DFT results

| compound | symmetry | system | lab value | method | computed band gap [eV] |
|---|---|---|---|---|---|
| VNbO4 (001) surface | C2/m | thickness t = 12.5 Å | - | DFT-PBEsol | 0.00 |
| Mg2YPd4Al | R-3m | (10-10) surface, 6.5 Å film | - | DFT-HSE06 | 0.00 |
| Li2SiSe2S | Cmc2_1 | - | - | PBE0-1/3 | 4.59 |
| Zn2InAl2 | I4/mmm | (100) surface, 5.9 Å film | - | DFT-HSE06 | 0.00 |
| IrCuAl2 (110) surface | Cmme | thickness t = 8.6 Å | - | rev-vdW-DF2 | 0.00 |
| ordered Mg0.5Zn0.5Te (010) surface | Pna2_1 | thickness t = 8.9 Å | - | HISS | 3.58 |
| Ca2Pd6Sn | P-3m1 | - | - | DFT-HSE06 | 0.00 |
| Y3BiTe2 (100) surface | C2/m | thickness t = 12.3 Å | - | DFT-HSE06 | 0.00 |
| Pd4AuSn (110) surface | C2/m | thickness t = 7.1 Å | - | DFT-PBEsol | 0.00 |
| Y6PSe3S2 (010) surface | C2/m | thickness t = 17.7 Å | - | DFT-HSE06 | 0.00 |
| Sr4Mg2BiP3 | Cm | - | - | DFT (LDA) | 0.54 |
| Zr3TaTe8 | R-3m | freestanding sheet, 1 ML | - | HSE06+D3(BJ) | 0.00 |
| RhCo2Pt | - | (100) thin film, ≈7-Å-thick layer | - | PBEsol+DMFT | 0.00 |
| Ba2Pt2In (010) surface | C2/c | thickness t = 12.4 Å | - | DFT-r2SCAN | 0.00 |
| ZrPd2In (110) surface | P4/mmm | thickness t = 9.6 Å | bulk ZrPd2In (Heusler, Fm-3m): band gap 0 eV (a metal, no gap) | DFT-HSE06 | 0.00 |
| Cu2SnS2Se (110) surface | Cmc2_1 | thickness t = 5.8 Å | - | optB86b-vdW | 0.65 |